Computed values

BiNbC2 (R3m)
functional: PBE+D3(BJ)
calculated smallest direct gap: 0.961 eV

NbTaCTe (Imm2, orthorhombic)
functional: PBE
bulk modulus: 149 GPa

ordered Hf₀.₅Ti₀.₅O₂ (C2/m, monoclinic), (100) surface, 18.3 Å film
functional: B3LYP
calculated band gap: 4.00 eV
observed: Hf0.5Ti0.5O2 (orthorhombic, Pbcn): optical gap 3.42 eV (film, annealed, indirect allowed transition, XPS Hf:Ti 0.38:0.62, optical absorption)

CrCl3, Ti substituting for Cr in a sheet, 1 in 8
functional: revPBE
ionization energy: 5.37 eV

R8 Si (R-3), (11-20) surface, 7.1 Å film, hydrogen-capped
functional: AM05
electron affinity: 3.40 eV

ordered CoSi₀.₅Ge₀.₅ (P2₁, monoclinic)
functional: SevenNet-l3i5+D3(BJ) (machine-learned potential)
formation energy: -0.53 eV per atom

IrTaSi (Pnma, orthorhombic), Pt dopant on an Ir site, 1 in 8
functional: PBEsol
lattice constant a: 6.377 Å
lattice constant b: 3.774 Å
lattice constant c: 7.281 Å
mean distance from the doped site to its 4 nearest neighbours: 2.437 Å
change in volume per atom: 0.243 %

AlGaAsSb (R3m, rhombohedral), neutral Al-on-Ga antisite, 28-atom cell
functional: PBEsol
mean outward shift of the defect site's first shell of neighbours: -0.004 Å
largest shift of a host atom: 0.013 Å